Computed values

amorphous Si3N4 with 4.3 NH2 and 4.3 NH per nm²
functional: HSE06//r²SCAN+rVV10
remark: one small patch, and a learned potential made the glass; the surface is metastable, as it has a lower form; a thin slab's edges, which may be those of its other face
vacuum-aligned VBM energy: -5.12 eV

noncentrosymmetric orthorhombic Pca2₁ polymorph of HfO2, (001) layer biaxially strained by +3%
functional: r²SCAN+rVV10
average effective coordination number of Hf: 6.5
average bond length l_av of Hf: 2.146 angstrom
average effective coordination number of O: 3.3
average bond length l_av of O: 2.147 angstrom

tetragonal (P42/nmc) Hf0.5Zr0.5O2 with Al on 12.5% of the cation sites, Ce on 6.25% of the cation sites and compensating vacancies on 3.12% of the O sites, stress-free, one quasi-random Hf13Zr13Al4Ce2O62 cell
functional: HSE06 on r²SCAN+rVV10 geometries
remark: not checked against measurements; the tetragonal cell is distorted, and is tetragonal only on average
E_HOMO − E_HOMO(polar Pca2_1 phase), anion-aligned: -0.11 eV
CBM position referenced to the CBM of the polar Pca21 phase, using anion alignment: 0.38 eV

aqueous oxidation of the Si-H bond of Si(SiH3)(CH3)(OH)-H (a cluster model of silicon with carbon) by H2O2, stepwise oxidation mechanism, 3 additional explicit waters, etchant concentration 1 mol/L
functional: ωB97M-V/SMD//B3LYP-D4
remark: this method missed its lab check
maximum Gibbs energy rise from the reactants or any minimum to a later transition state at 25 °C: 121.1 kJ/mol
log10 of the Eyring rate constant per bond (s⁻¹) at 25 °C and 1 M etchant: -8.4
log10 of the dilute-limit bimolecular TST rate constant per bond in M⁻¹ s⁻¹ at 25 °C: -8.4